Calculated properties

Formula, System, Theory, Remark, Result
amorphous oxide of Ga and Zn in the atomic ratio 1:5, "Zn atom (with a share of the trapped electrons; neighbours O at 1.93 and 1.96 Å; H at 2.05 Å; nearest metal Zn at 2.35 Å; 1.82 Å from the defect) at an O vacancy with one H 2.6 Å away (charge -1; as H on metal; the missing O was bonded to 1 Ga and 2 Zn; the metals nearest to the vacant site are Zn at 1.4 Å, Zn at 1.5 Å, Zn at 1.8 Å, Ga at 2.5 Å and Zn at 2.9 Å)", r2SCAN, "not checked against measurements; a learned potential made the glass; it may ionize in a larger cell; metals trap two of the electrons, and in HSE06 such forms are almost never as stable as charge +1; without the cell's charged background, about 0.2 eV higher per unit of positive charge; with the core hole its sign may differ", "Zn 1s binding energy shift without final-state effects, relative to the Zn average in the defect-free film 1.13 eV; defect-induced initial-state shift in the Zn 1s binding energy of the same atom 1.01 eV"
GaN, "pair made of a substitutional Be impurity at the Ga site and a substitutional B impurity at the Ga site, charge 0, Cs symmetry, local vibrational mode: the 3rd highest of 11", RPBE at r2SCAN's lattice, may lie within the host's longitudinal optical band, mode frequency (harmonic) 786 cm⁻¹